Calculated properties

optB86b-vdW on r2SCAN geometries gives Ge on Si's site in NiSi2 (Fm-3m) (remark: not checked against measurements) a solution energy (against bulk Ge and bulk Si) of 0.40 eV.

r2SCAN gives a Ga atom (with a share of the trapped electrons; neighbours O at 1.78, 1.96 and 2.01 Å; nearest metal Ga at 2.38 Å; 3.2 Å from the defect) at interstitial H (charge -1; as a hydroxyl; nearest metals Ga at 2.4 Å, Ga at 2.5 Å, Ga at 2.9 Å, Ga at 3.0 Å and Ga at 3.2 Å) in a-Ga-Zn-O (cation ratio Ga:Zn = 5:1) (remark: such values missed their lab check; a learned potential made the glass; metals trap two of the electrons; includes a lasting rearrangement of the glass) a quadrupole coupling C_Q of ⁷¹Ga of -41.3 MHz and a field-gradient asymmetry η of 0.32.

HSE06 on r2SCAN geometries gives a Ga atom (bonded to 4 O; 3.08 Å from the defect) at interstitial H (charge -1; as H on metal; nearest metals Ga at 1.7 Å, Zn at 1.8 Å, Ga at 2.2 Å, Zn at 3.0 Å and Ga at 3.1 Å) in amorphous Ga-Zn oxide (Ga:Zn = 2:1) (remark: such values missed their lab check; a learned potential made the glass; usually not the lowest form at this charge) a quadrupole coupling C_Q of ⁷¹Ga of 21.7 MHz.

PBEsol on HSE06 geometries gives the Ge_Al–Zr_Al center in alpha-Al₂O₃ (charge -1, spin 1/2, about C3 symmetry, nucleus: O with 2 Al at 1.78 to 1.79 Å and 1 Zr at 2.02 Å, 2.63 Å from the atom with the most spin, mean of 3 alike) an isotropic ¹⁷O hyperfine coupling a of 0.26 MHz, an axial ¹⁷O hyperfine coupling b (A∥ = a + 2b) of -2.88 MHz, a quadrupole coupling eQVzz/h of ¹⁷O of -3.36 MHz and a net spin on the atom (in its Voronoi cell) of 0.022 electrons.